Relaxed structures from a DFT study of Ti on Zn's site in ZnS (F-43m)

They can include metastable forms and reference structures, such as a clean host or a free molecule. Learned potentials proposed many of the starting structures, and made any amorphous part.

A periodic cell (S128TiZn127, charge +2), relaxed in HSE06:
256
Lattice="-10.8506 10.8506 10.8506 10.8506 -10.8506 10.8506 10.8506 10.8506 -10.8506" pbc="T T T"
S 9.496 9.493 -9.493
Zn 10.85 8.136 -8.136
Zn 8.15 10.848 -8.134
S 9.49 6.78 -6.78
S 6.783 9.498 -6.78
S 12.204 9.493 -6.781
S 6.78 14.919 -6.782
Zn 5.429 5.421 -5.421
Zn 10.853 5.433 -5.433
Zn 8.141 8.139 -5.422
Zn 5.432 10.848 -5.418
Zn 8.139 13.559 -5.429
S 4.07 4.068 -4.068
S 9.488 4.062 -4.062
S 14.92 4.069 -4.069
S 6.782 6.781 -4.068
S 12.203 6.784 -4.071
S 4.07 9.498 -4.067
S 9.492 9.497 -4.07
S 6.779 12.211 -4.071
S 4.068 14.919 -4.07
Zn 10.923 2.779 -2.779
Zn 5.408 2.711 -2.711
Zn 16.303 2.73 -2.73
Zn 2.711 5.422 -2.709
Zn 8.139 5.442 -2.711
Zn 13.58 5.453 -2.73
Zn 5.428 8.139 -2.709
Zn 10.852 8.15 -2.716
Zn 2.716 10.849 -2.7
Zn 8.136 10.851 -2.714
Zn 5.421 13.559 -2.711
S 4.06 1.358 -1.358
S 14.937 1.355 -1.355
S 6.788 4.062 -1.362
S 12.205 4.087 -1.355
S 4.07 6.78 -1.36
S 9.492 6.79 -1.358
S 1.357 9.493 -1.354
S 6.78 9.497 -1.358
S 4.069 12.208 -1.354
S 9.493 12.205 -1.357
S 1.357 14.92 -1.354
S 6.779 14.917 -1.353
S 4.066 17.63 -1.353
S 9.533 1.317 -1.317
Zn 13.63 2.779 -0.073
Zn -0.001 0 0
Zn 5.382 0 0
Ti 10.85 0 0
Zn 16.318 0 0
Zn 2.7 2.716 0.002
Zn -0.001 5.425 0
Zn 5.417 5.433 0.003
Zn 10.85 5.468 0
Zn 2.714 8.136 0
Zn 8.134 8.15 0.002
Zn 0 10.851 0
Zn 5.425 10.851 0
Zn 2.714 13.565 0
Zn 8.134 13.551 -0.002
Zn -0.001 16.276 0
Zn 5.417 16.268 -0.002
Zn 2.699 18.985 -0.002
Zn 8.071 2.779 0.072
S 9.533 -1.317 1.317
S 12.167 1.317 1.317
S 4.06 -1.358 1.358
S 14.937 -1.355 1.355
S 1.354 1.357 1.357
S 6.763 1.355 1.355
S 17.641 1.358 1.358
S -1.354 4.07 1.358
S 4.066 4.071 1.353
S 9.495 4.087 1.355
S 14.913 4.062 1.362
S 1.357 6.781 1.354
S 6.779 6.784 1.353
S 12.208 6.79 1.358
S 4.069 9.493 1.354
S 9.493 9.496 1.357
S 1.357 12.208 1.354
S 6.78 12.204 1.358
S 4.07 14.921 1.36
S 1.353 17.631 1.358
Zn 5.408 -2.711 2.711
Zn 16.303 -2.73 2.73
Zn 2.699 0.002 2.716
Zn 0 2.714 2.714
Zn 5.397 2.73 2.73
Zn 16.292 2.711 2.711
Zn 2.708 5.429 2.712
Zn 13.561 5.442 2.711
Zn 8.12 5.453 2.73
Zn -0.003 8.134 2.7
Zn 5.421 8.142 2.712
Zn 10.848 8.151 2.716
Zn 2.716 10.853 2.7
Zn 8.136 10.85 2.714
Zn 0.002 13.567 2.7
Zn 5.428 13.562 2.709
Zn -2.709 16.272 2.712
Zn 2.711 16.28 2.709
Zn 10.923 -2.78 2.78
Zn 13.63 -0.073 2.78
Zn 8.071 0.072 2.779
Zn 10.778 2.779 2.779
S 4.07 -4.069 4.068
S 9.488 -4.063 4.063
S 14.92 -4.07 4.07
S 6.788 -1.362 4.063
S 12.205 -1.355 4.087
S -1.354 1.358 4.07
S 4.066 1.353 4.071
S 9.496 1.355 4.087
S 14.913 1.362 4.063
S 1.359 4.071 4.071
S 6.781 4.069 4.07
S 12.212 4.062 4.063
S -1.353 6.78 4.067
S 4.068 6.782 4.07
S 9.497 6.784 4.071
S 14.918 6.78 4.068
S 1.358 9.492 4.06
S 6.779 9.491 4.071
S -1.359 12.209 4.06
S 4.07 12.203 4.067
S 9.492 12.204 4.07
S -4.069 14.919 4.07
S 1.352 14.921 4.067
Zn 5.429 -5.421 5.421
Zn 10.853 -5.433 5.433
Zn 2.711 -2.709 5.422
Zn 8.139 -2.711 5.443
Zn -0.001 0 5.425
Zn 5.417 0.002 5.433
Zn 2.708 2.711 5.429
Zn 13.561 2.711 5.442
Zn -0.003 5.418 5.418
Zn 5.42 5.429 5.43
Zn 10.847 5.433 5.433
Zn 16.271 5.421 5.421
Zn -2.731 8.12 5.398
Zn 2.71 8.14 5.408
Zn 8.139 8.142 5.429
Zn 13.559 8.139 5.422
Zn 0 10.851 5.383
Zn 5.432 10.853 5.418
Zn -2.711 13.561 5.408
Zn 2.73 13.581 5.398
Zn 13.58 -2.73 5.453
Zn 10.85 0 5.468
Zn 8.12 2.73 5.453
S 9.49 -6.78 6.78
S 6.782 -4.069 6.781
S 12.203 -4.071 6.784
S 4.071 -1.36 6.78
S 9.492 -1.358 6.791
S 1.357 1.354 6.781
S 6.779 1.353 6.784
S 12.208 1.358 6.791
S -1.353 4.067 6.78
S 4.068 4.07 6.782
S 9.497 4.071 6.784
S -4.07 6.781 6.781
S 1.361 6.788 6.788
S 6.78 6.782 6.782
S 12.21 6.78 6.78
S -1.355 9.496 6.764
S 4.062 9.489 6.788
S 9.496 9.493 6.781
S -4.063 12.212 6.788
S 1.354 12.205 6.764
S 6.783 12.203 6.78
Zn 10.85 -8.137 8.137
Zn 8.142 -5.422 8.139
Zn 5.429 -2.709 8.139
Zn 2.714 0 8.137
Zn -0.003 2.7 8.135
Zn 5.421 2.711 8.142
Zn -2.731 5.397 8.121
Zn 2.71 5.408 8.14
Zn 8.139 5.429 8.142
Zn 13.559 5.422 8.139
Zn -5.454 8.12 8.121
Zn -0.073 8.071 8.072
Zn 5.442 8.14 8.14
Zn 10.85 8.136 8.137
Zn -2.78 10.778 8.071
Zn 2.779 10.923 8.071
Zn 8.15 10.853 8.135
Zn 10.852 -2.716 8.151
Zn 8.134 0.002 8.151
Zn 10.848 2.716 8.151
S 9.496 -9.493 9.493
S 6.783 -6.78 9.498
S 12.204 -6.781 9.493
S 4.07 -4.067 9.498
S 9.492 -4.07 9.497
S 1.357 -1.354 9.493
S 6.78 -1.358 9.497
S 4.069 1.354 9.493
S 9.493 1.357 9.497
S 1.358 4.06 9.493
S 6.779 4.071 9.491
S -1.355 6.764 9.496
S 4.062 6.788 9.489
S 9.496 6.781 9.493
S -4.087 9.496 9.496
S 1.316 9.534 9.534
S 6.79 9.492 9.493
S 12.204 9.493 9.493
Zn 8.15 -8.135 10.849
Zn 5.432 -5.418 10.848
Zn 2.716 -2.7 10.849
Zn -2.78 8.071 10.778
Zn 8.136 -2.714 10.851
Zn 0 0 10.851
Zn 5.425 0 10.851
Zn 2.716 2.7 10.853
Zn 8.136 2.714 10.85
Zn -0.001 5.382 10.851
Zn 5.432 5.418 10.853
Zn 2.779 8.071 10.924
Zn 8.15 8.134 10.853
S 6.779 -4.071 12.211
S 4.069 -1.354 12.209
S 9.493 -1.357 12.205
S 1.357 1.354 12.208
S 6.78 1.358 12.204
S -1.359 4.06 12.209
S 4.07 4.067 12.203
S 9.492 4.07 12.204
S -4.063 6.788 12.212
S 1.354 6.764 12.205
S 6.783 6.78 12.204
Zn 8.139 -5.429 13.559
Zn 5.421 -2.712 13.559
Zn 2.714 0 13.565
Zn 8.134 -0.002 13.551
Zn 0.002 2.7 13.567
Zn 5.428 2.709 13.562
Zn -2.711 5.408 13.562
Zn 2.73 5.397 13.581
S 1.357 -1.354 14.921
S 6.779 -1.353 14.918
S 4.07 1.36 14.922
S -4.069 4.07 14.919
S 1.352 4.067 14.922
Zn -0.001 0 16.276
Zn 5.417 -0.003 16.269
Zn -2.709 2.711 16.272
Zn 2.711 2.709 16.28
S 4.066 -1.353 17.63
S 1.353 1.358 17.632
Zn 2.699 -0.002 18.985

A periodic cell (S128TiZn127, charge +1, net moment 1 μB), relaxed in HSE06:
256
Lattice="-10.8506 10.8506 10.8506 10.8506 -10.8506 10.8506 10.8506 10.8506 -10.8506" pbc="T T T"
Zn 10.878 8.107 -8.106
S 9.488 6.786 -6.786
Zn 5.426 5.427 -5.427
Zn 10.851 5.424 -5.424
Zn 8.135 8.14 -5.416
S 4.069 4.068 -4.069
S 9.493 4.072 -4.072
S 14.916 4.071 -4.071
S 6.781 6.782 -4.069
S 12.204 6.783 -4.071
S 4.065 9.492 -4.067
S 9.493 9.494 -4.068
S 6.78 12.205 -4.07
S 4.069 14.92 -4.069
Zn 5.444 2.723 -2.723
Zn 10.85 2.714 -2.715
Zn 16.26 2.713 -2.713
Zn 2.72 5.436 -2.72
Zn 8.142 5.429 -2.713
Zn 13.56 5.426 -2.712
Zn 5.426 8.14 -2.712
Zn 10.851 8.138 -2.708
Zn 2.711 10.851 -2.711
Zn 8.135 10.852 -2.708
Zn 5.424 13.562 -2.711
Zn 2.715 16.267 -2.711
S 4.085 1.358 -1.359
S 9.496 1.357 -1.357
S 14.912 1.357 -1.358
S 20.31 1.357 -1.357
S 1.355 4.072 -1.355
S 6.787 4.072 -1.356
S 12.204 4.071 -1.358
S 17.623 4.073 -1.36
S 4.069 6.781 -1.355
S 9.494 6.783 -1.356
S 1.356 9.494 -1.355
S 6.781 9.494 -1.356
S 4.069 12.206 -1.357
S 1.357 14.918 -1.356
Ti -0.001 0 0
Zn 5.449 0 0
Zn 10.85 0 0
Zn 16.252 0 0
Zn 8.146 2.715 -0.001
Zn 13.555 2.715 0.001
Zn 2.76 2.753 -0.032
Zn 18.941 2.753 0.032
Zn 0 5.442 0
Zn 5.436 5.434 -0.003
Zn 10.85 5.427 0
Zn 16.265 5.434 0.003
Zn 2.715 8.143 -0.001
Zn 8.139 8.14 -0.001
Zn 0 10.851 0
Zn 5.425 10.851 0
Zn 2.715 13.559 0.001
Zn 0 16.259 0
S 4.085 -1.359 1.359
S 9.496 -1.357 1.357
S 14.912 -1.357 1.357
S 20.31 -1.357 1.357
S 1.391 1.356 1.356
S 6.789 1.357 1.357
S 12.204 1.357 1.357
S 17.616 1.358 1.358
S -1.355 4.072 1.355
S 4.078 4.073 1.36
S 9.496 4.071 1.358
S 14.914 4.072 1.355
S 1.357 6.783 1.356
S 6.785 6.784 1.359
S 12.206 6.783 1.356
S -1.357 9.494 1.355
S 4.069 9.495 1.357
S 9.494 9.495 1.356
S 1.356 12.207 1.355
S 6.781 12.207 1.356
S -1.358 14.918 1.356
S 4.069 14.92 1.355
S 1.355 17.629 1.355
Zn 5.444 -2.723 2.723
Zn 10.85 -2.714 2.714
Zn 16.261 -2.714 2.713
Zn 8.146 -0.001 2.715
Zn 13.555 0.001 2.715
Zn -0.028 2.744 2.744
Zn 5.44 2.713 2.713
Zn 10.851 2.714 2.714
Zn 16.257 2.723 2.723
Zn -2.72 5.436 2.72
Zn 2.715 5.434 2.71
Zn 8.141 5.426 2.712
Zn 13.559 5.429 2.713
Zn -0.001 8.142 2.712
Zn 5.424 8.139 2.711
Zn 10.849 8.138 2.708
Zn 8.135 10.85 2.708
Zn -2.712 10.851 2.711
Zn 2.711 10.85 2.711
Zn 0.001 13.559 2.712
Zn 5.426 13.562 2.712
Zn 2.72 16.265 2.72
Zn 2.76 -0.032 2.754
Zn 18.94 0.032 2.754
S 4.069 -4.068 4.068
S 9.493 -4.072 4.072
S 14.916 -4.071 4.071
S 1.355 -1.355 4.072
S 6.787 -1.356 4.072
S 12.204 -1.358 4.071
S 17.623 -1.361 4.073
S -1.356 1.355 4.072
S 4.078 1.36 4.073
S 9.496 1.358 4.071
S 14.914 1.355 4.072
S -4.07 4.068 4.068
S 1.363 4.065 4.065
S 6.785 4.071 4.071
S 12.207 4.072 4.072
S -1.354 6.78 4.067
S 4.069 6.782 4.069
S 9.497 6.783 4.07
S -4.066 9.492 4.066
S 1.356 9.495 4.067
S 6.78 9.496 4.069
S -1.356 12.207 4.067
S 4.065 12.209 4.066
S -4.07 14.92 4.069
S 1.353 14.921 4.067
Zn 5.426 -5.427 5.427
Zn 10.851 -5.424 5.423
Zn 2.72 -2.72 5.436
Zn 8.142 -2.713 5.429
Zn 13.56 -2.712 5.426
Zn 0 0 5.443
Zn 5.436 -0.003 5.434
Zn 10.85 0 5.427
Zn 16.264 0.003 5.434
Zn -2.721 2.72 5.436
Zn 2.715 2.711 5.434
Zn 8.141 2.712 5.426
Zn 13.559 2.713 5.429
Zn -5.427 5.427 5.427
Zn -0.001 5.427 5.427
Zn 5.424 5.424 5.424
Zn 10.849 5.424 5.424
Zn -2.71 8.139 5.425
Zn 2.708 8.137 5.422
Zn 8.13 8.131 5.415
Zn 5.414 10.848 5.417
Zn -5.415 10.853 5.417
Zn 0 10.851 5.423
Zn -2.709 13.564 5.422
Zn 2.709 13.562 5.425
Zn 8.135 13.561 5.416
S 9.487 -6.786 6.785
S 6.781 -4.069 6.782
S 12.204 -4.07 6.783
S 4.07 -1.355 6.781
S 9.494 -1.356 6.783
S 1.357 1.356 6.783
S 6.785 1.359 6.784
S 12.206 1.356 6.783
S -1.354 4.067 6.78
S 4.069 4.069 6.781
S 9.497 4.07 6.783
S -4.066 6.78 6.78
S 1.357 6.779 6.779
S 6.781 6.782 6.782
S 12.213 6.786 6.786
S -6.773 9.49 6.777
S -1.354 9.493 6.78
S 4.063 9.495 6.779
S 9.495 9.496 6.778
S -4.064 12.206 6.779
S 1.354 12.208 6.78
S 6.772 12.211 6.777
Zn 10.878 -8.107 8.106
Zn 8.135 -5.416 8.14
Zn 5.426 -2.712 8.14
Zn 10.851 -2.708 8.138
Zn 2.715 -0.001 8.143
Zn 8.139 0 8.14
Zn -0.001 2.712 8.142
Zn 5.424 2.711 8.139
Zn 10.849 2.708 8.138
Zn -2.71 5.425 8.139
Zn 2.708 5.422 8.137
Zn 8.13 5.415 8.131
Zn -5.411 8.137 8.137
Zn 0 8.136 8.136
Zn 5.406 8.128 8.128
Zn 10.823 8.107 8.106
Zn 2.704 10.85 8.135
Zn 8.09 10.819 8.097
Zn -8.09 10.883 8.097
Zn -2.705 10.852 8.135
S 4.066 -4.067 9.492
S 9.493 -4.068 9.494
S 1.356 -1.355 9.494
S 6.781 -1.356 9.494
S -1.357 1.355 9.494
S 4.069 1.357 9.495
S 9.494 1.356 9.495
S -4.066 4.066 9.492
S 1.356 4.067 9.495
S 6.781 4.07 9.496
S -6.773 6.777 9.49
S -1.354 6.78 9.493
S 4.063 6.779 9.495
S 9.495 6.779 9.496
S -9.46 9.494 9.494
S -4.062 9.493 9.493
S 1.354 9.493 9.493
S 6.765 9.492 9.492
Zn 8.135 2.708 10.85
Zn 5.414 5.417 10.848
Zn 2.704 8.135 10.85
Zn 8.09 8.097 10.818
Zn 2.711 -2.711 10.851
Zn 8.135 -2.708 10.851
Zn 0 0 10.851
Zn 5.425 0 10.851
Zn -2.712 2.711 10.851
Zn 2.711 2.711 10.85
Zn -5.415 5.417 10.853
Zn 0 5.423 10.851
Zn -8.09 8.097 10.882
Zn -2.705 8.135 10.852
S 6.781 -4.07 12.205
S 4.069 -1.357 12.206
S 1.356 1.355 12.207
S 6.781 1.356 12.207
S -1.356 4.067 12.206
S 4.065 4.066 12.209
S -4.064 6.779 12.206
S 1.354 6.78 12.208
S 6.772 6.777 12.211
Zn 5.424 -2.711 13.562
Zn 2.715 0.001 13.558
Zn 0.001 2.712 13.559
Zn 5.426 2.712 13.561
Zn -2.709 5.422 13.564
Zn 2.709 5.425 13.562
Zn 8.135 5.416 13.561
S 4.069 -4.069 14.92
S 1.357 -1.356 14.918
S -1.358 1.356 14.918
S 4.07 1.355 14.92
S -4.07 4.069 14.92
S 1.353 4.067 14.921
Zn 2.715 -2.711 16.267
Zn 0 0 16.258
Zn 2.72 2.72 16.265
S 1.355 1.355 17.629

A periodic cell (S128TiZn127, net moment 2 μB), relaxed in HSE06:
256
Lattice="-10.8506 10.8506 10.8506 10.8506 -10.8506 10.8506 10.8506 10.8506 -10.8506" pbc="T T T"
S 9.435 9.435 -9.435
Zn 10.845 8.112 -8.112
Zn 8.112 10.846 -8.112
S 9.487 6.763 -6.763
S 6.763 9.487 -6.763
Zn 5.423 5.424 -5.424
Zn 10.852 5.415 -5.415
Zn 8.134 8.134 -5.419
Zn 5.415 10.852 -5.415
S 4.068 4.068 -4.068
S 9.493 4.063 -4.063
S 14.915 4.072 -4.072
S 6.778 6.778 -4.064
S 12.206 6.781 -4.068
S 4.062 9.494 -4.063
S 9.494 9.494 -4.07
S 6.781 12.206 -4.068
S 4.072 14.915 -4.072
Zn 5.426 2.713 -2.713
Zn 10.852 2.709 -2.709
Zn 16.269 2.716 -2.716
Zn 2.713 5.426 -2.713
Zn 8.139 5.424 -2.711
Zn 13.561 5.426 -2.712
Zn 5.424 8.139 -2.711
Zn 10.85 8.138 -2.714
Zn 2.708 10.852 -2.709
Zn 8.138 10.85 -2.714
Zn 5.426 13.561 -2.712
Zn 2.716 16.27 -2.716
S 4.068 1.358 -1.358
S 9.493 1.355 -1.355
S 14.921 1.356 -1.357
S 1.358 4.068 -1.358
S 6.782 4.069 -1.356
S 12.207 4.068 -1.356
S 4.069 6.782 -1.356
S 9.495 6.782 -1.357
S 1.355 9.493 -1.355
S 6.782 9.495 -1.357
S 4.068 12.207 -1.356
S 1.356 14.921 -1.356
Ti 0 0 -0.001
Zn 5.423 0 0
Zn 10.851 0 0
Zn 16.278 0 0
Zn 2.738 2.738 0.005
Zn 8.137 2.712 0
Zn 13.564 2.712 0
Zn 0 5.423 0
Zn 5.435 5.436 -0.002
Zn 10.85 5.425 0
Zn 2.712 8.137 0
Zn 8.142 8.142 -0.001
Zn 0 10.851 0
Zn 5.425 10.851 0
Zn 2.712 13.564 0
Zn 0 16.278 0
S 4.068 -1.358 1.358
S 9.493 -1.355 1.355
S 14.921 -1.356 1.356
S 1.415 1.415 1.415
S 6.78 1.356 1.356
S 12.208 1.355 1.355
S 17.632 1.358 1.358
S -1.358 4.069 1.358
S 4.087 4.087 1.363
S 9.494 4.068 1.355
S 14.919 4.069 1.356
S 1.356 6.78 1.356
S 6.788 6.788 1.357
S 12.206 6.782 1.357
S -1.355 9.493 1.355
S 4.068 9.494 1.355
S 9.496 9.496 1.357
S 1.354 12.208 1.355
S 6.782 12.206 1.357
S -1.357 14.921 1.356
S 4.069 14.919 1.356
S 1.357 17.633 1.358
Zn 5.426 -2.713 2.713
Zn 10.851 -2.709 2.709
Zn 16.269 -2.716 2.716
Zn 2.738 0.005 2.738
Zn 8.137 0 2.712
Zn 13.564 0 2.712
Zn 0.005 2.739 2.738
Zn 5.431 2.716 2.716
Zn 10.849 2.709 2.709
Zn 16.275 2.713 2.713
Zn -2.713 5.426 2.713
Zn 2.716 5.432 2.716
Zn 8.139 5.426 2.712
Zn 13.562 5.424 2.711
Zn 0 8.137 2.712
Zn 5.426 8.14 2.712
Zn 10.851 8.138 2.713
Zn 2.709 10.85 2.709
Zn -2.709 10.852 2.709
Zn 8.138 10.851 2.713
Zn -0.001 13.564 2.712
Zn 5.424 13.562 2.711
Zn -2.716 16.27 2.716
Zn 2.713 16.275 2.713
S 4.068 -4.068 4.068
S 9.493 -4.063 4.063
S 14.915 -4.072 4.072
S 1.358 -1.358 4.069
S 6.782 -1.356 4.069
S 12.207 -1.356 4.068
S -1.358 1.358 4.069
S 4.087 1.363 4.088
S 9.494 1.355 4.068
S 14.919 1.356 4.069
S -4.068 4.068 4.068
S 1.363 4.087 4.087
S 6.786 4.072 4.072
S 12.207 4.063 4.063
S -1.356 6.782 4.069
S 4.072 6.786 4.072
S 9.495 6.782 4.068
S -4.063 9.494 4.063
S 1.355 9.494 4.068
S 6.781 9.495 4.068
S -1.356 12.207 4.068
S 4.062 12.208 4.063
S -4.072 14.915 4.072
S 1.356 14.919 4.069
Zn 5.424 -5.424 5.424
Zn 10.852 -5.415 5.415
Zn 2.713 -2.713 5.426
Zn 8.139 -2.711 5.424
Zn 13.561 -2.712 5.426
Zn 0 0 5.423
Zn 5.436 -0.002 5.436
Zn 10.85 0 5.425
Zn -2.713 2.713 5.427
Zn 2.716 2.716 5.432
Zn 8.139 2.712 5.426
Zn 13.562 2.711 5.424
Zn -5.424 5.424 5.424
Zn -0.002 5.436 5.436
Zn 5.427 5.427 5.427
Zn 10.849 5.415 5.415
Zn -2.711 8.139 5.424
Zn 2.712 8.14 5.426
Zn 8.138 8.138 5.424
Zn 5.415 10.849 5.415
Zn -5.415 10.852 5.415
Zn 0 10.851 5.425
Zn -2.712 13.562 5.426
Zn 2.711 13.562 5.424
S 9.487 -6.763 6.763
S 6.778 -4.064 6.778
S 12.206 -4.068 6.782
S 4.069 -1.356 6.782
S 9.495 -1.357 6.782
S 1.356 1.356 6.78
S 6.788 1.357 6.788
S 12.206 1.357 6.782
S -1.356 4.069 6.782
S 4.072 4.072 6.786
S 9.495 4.068 6.782
S -4.064 6.778 6.778
S 1.357 6.788 6.788
S 6.783 6.783 6.783
S 12.214 6.763 6.763
S -6.763 9.487 6.763
S -1.357 9.495 6.782
S 4.068 9.495 6.782
S 9.493 9.493 6.782
S -4.068 12.206 6.782
S 1.356 12.206 6.782
S 6.763 12.214 6.763
Zn 10.845 -8.112 8.112
Zn 8.134 -5.419 8.134
Zn 5.424 -2.711 8.139
Zn 10.85 -2.714 8.138
Zn 2.712 0 8.137
Zn 8.142 -0.001 8.142
Zn 0 2.712 8.137
Zn 5.426 2.712 8.14
Zn 10.851 2.714 8.138
Zn -2.711 5.424 8.139
Zn 2.712 5.426 8.14
Zn 8.138 5.424 8.138
Zn -5.419 8.134 8.134
Zn -0.001 8.142 8.142
Zn 5.424 8.138 8.138
Zn 10.856 8.112 8.112
Zn -8.112 10.845 8.112
Zn -2.714 10.85 8.138
Zn 2.713 10.851 8.138
Zn 8.112 10.856 8.112
S 9.435 -9.435 9.435
S -9.436 9.435 9.435
S 6.763 -6.763 9.487
S 4.062 -4.063 9.494
S 9.494 -4.07 9.494
S 1.354 -1.355 9.493
S 6.782 -1.357 9.495
S -1.355 1.355 9.493
S 4.068 1.355 9.494
S 9.496 1.357 9.496
S -4.063 4.063 9.494
S 1.355 4.068 9.494
S 6.781 4.068 9.495
S -6.763 6.763 9.487
S -1.357 6.782 9.495
S 4.068 6.782 9.495
S 9.493 6.782 9.493
S -4.071 9.494 9.494
S 1.357 9.496 9.496
S 6.782 9.493 9.493
Zn 8.112 -8.112 10.845
Zn 2.709 2.709 10.85
Zn 5.415 5.415 10.849
Zn -8.112 8.112 10.845
Zn 5.415 -5.415 10.852
Zn 2.709 -2.709 10.852
Zn 8.138 -2.714 10.85
Zn 0 0 10.851
Zn 5.425 0 10.851
Zn -2.709 2.709 10.852
Zn 8.138 2.713 10.851
Zn -5.415 5.415 10.852
Zn 0 5.425 10.851
Zn -2.714 8.138 10.85
Zn 2.713 8.138 10.851
Zn 8.112 8.112 10.856
S 6.781 -4.068 12.206
S 4.068 -1.355 12.207
S 1.354 1.355 12.208
S 6.782 1.357 12.206
S -1.356 4.068 12.207
S 4.062 4.063 12.207
S -4.068 6.782 12.206
S 1.356 6.782 12.206
S 6.763 6.763 12.214
Zn 5.426 -2.712 13.561
Zn 2.712 0 13.564
Zn -0.001 2.712 13.564
Zn 5.424 2.711 13.562
Zn -2.712 5.426 13.562
Zn 2.711 5.424 13.562
S 4.072 -4.072 14.915
S 1.356 -1.356 14.921
S -1.357 1.356 14.921
S 4.069 1.356 14.919
S -4.072 4.072 14.915
S 1.356 4.069 14.919
Zn 2.716 -2.716 16.269
Zn 0 0 16.278
Zn -2.716 2.716 16.27
Zn 2.713 2.713 16.275
S 1.358 1.358 17.633
